- bare Mo(110), reaction [C6H5N]H* + GaMe3 → [C6H5N]GaMe2* + CH4 (GaMe3 = trimethylgallium) at a full inhibitor layer of aniline (bound by aniline → C6H6N* + ½ H2; 2.6 per nm²), 1.54 nm² cell, gas at 10 Pa: transition-state theory on optB88-vdW//r2SCAN+rVV10 (remark: not checked against measurements; with estimated vibrations) Arrhenius parameter E<sub>a</sub> for the rate constant from the adsorbed state at 250 °C 1.48 eV, log10 of the rate constant from the adsorbed state in s⁻¹ at 250 °C -3.4, log10 of the reverse rate constant in s⁻¹ at 250 °C -3.3, log10 γ (γ = reaction probability per collision) at 250 °C -13.3
- electron-impact cracking of TiHCl gas to TiCl⁺ + H + 2e⁻: r2SCAN-D4//ωB97X-D3(BJ) (remark: not checked against measurements) thermodynamic threshold (T = 0 K) 9.86 eV
- amorphous InGaZnO4 of low density (4.75 g/cm³), random atom, defect-free: LAK ΔSCF on r2SCAN geometries (remark: not checked against measurements; a learned potential made the glass) E<sub>b</sub>(In 3d, highest of 16 sites) − E<sub>b</sub>(In 3d, defect-free film mean) 0.40 eV, site-to-site variation (1σ) in the In 3d core-level shift across 16 sites 0.26 eV, ΔE<sub>B</sub>(O 1s) relative to the O average in the defect-free film (mean of 64 sites) -0.04 eV, O 1s core-level binding energy shift relative to the O average in the defect-free film (minimum over 64 sites) -0.91 eV, E<sub>b</sub>(O 1s, highest of 64 sites) − E<sub>b</sub>(O 1s, defect-free film mean) 0.84 eV, site-to-site variation (1σ) in the O 1s core-level shift across 64 sites 0.37 eV
- H-covered Si(110) surface, apart from the reacting sites, reaction SiH2Cl* → SiH* + HCl(g) (elimination from an adsorbed fragment; the group's Cl leaves with one of its own H atoms) at two bonded surface atoms (Ge-SiH2Cl and Ge-H), A = 1.25 nm² per surface cell: r2SCAN+rVV10 ZPE correction to the barrier -0.13 eV, zero-point vibrational contribution to the energy of reaction to the separated products -0.11 eV